Y3IrNi2 (P4/mmm)
functional: MACE-MPA-0 (machine-learned potential)
heat of formation: -0.52 eV/atom

CaSc2ZrO6 (R3)
functional: r²SCAN
heat of formation: -3.69 eV/atom

SrCaAg2P2 (P-3m1)
functional: GGA-PBEsol
heat of formation: -0.78 eV/atom

Ga3InNAs3 (Amm2)
functional: PET-MAD-S 1.6 (machine-learned potential)
heat of formation: -0.13 eV/atom

Ti3Te2Se (R32)
functional: RPA@r²SCAN
heat of formation: -0.87 eV/atom

La2AgCu (Amm2)
functional: SG4
heat of formation: -0.14 eV/atom

Cd2SnGeAs4 (I-4)
functional: r²SCAN+D3(BJ)-ATM
heat of formation: -0.16 eV/atom

CaZn4O5 (C2/m)
functional: r²SCAN+D3(BJ)
remark: doubtful: it includes the strain energy of another functional's geometry
heat of formation: -1.88 eV/atom

Sr2CaS3 (P-3m1)
functional: r²SCAN
heat of formation: -2.45 eV/atom

K2NaLiSe2 (P-4m2)
functional: r²SCAN
heat of formation: -1.34 eV/atom

ordered Mg0.5Zn0.5Se (I-42d)
functional: DFT-LDA
heat of formation: -0.94 eV/atom

La2NiSb (Amm2)
functional: r²SCAN+rVV10
heat of formation: -0.75 eV/atom

SnGe3O4 (P1)
functional: r²SCAN+rVV10
heat of formation: -1.30 eV/atom

TiTaWRu (P4mm)
functional: HSE
remark: doubtful: it includes the strain energy of another functional's geometry
heat of formation: -0.44 eV/atom

Gd4O4SeS (C2/m)
functional: MACE-MPA-0 (machine-learned potential)
heat of formation: -3.22 eV/atom

Ga4SnAs2Se (I-42m)
functional: GGA-PBEsol
heat of formation: -0.24 eV/atom

Be2CdZnSe4 (Amm2)
functional: PET-MAD-S 1.6 (machine-learned potential)
heat of formation: -0.82 eV/atom

HfZrSe2Te2 (P3m1)
functional: HSE
remark: doubtful: it includes the strain energy of another functional's geometry
heat of formation: -1.28 eV/atom

ordered Rb2Se0.5Te0.5 (R-3m)
functional: PET-OMat-S+D3(BJ) (machine-learned potential)
heat of formation: -1.03 eV/atom

Hf2PdAl3 (R-3m)
functional: HSE
heat of formation: -0.71 eV/atom

K3LuBi2O8 (P-3m1)
functional: r²SCAN+D3(BJ)-ATM
heat of formation: -1.71 eV/atom

Pd3Pt3Cu2 (Immm)
functional: HSE
heat of formation: -0.12 eV/atom

Ba2SrCa7Cd2 (I4mm)
functional: HSE
heat of formation: -0.09 eV/atom

K2N3I (P4/mbm)
functional: HSE
heat of formation: -0.61 eV/atom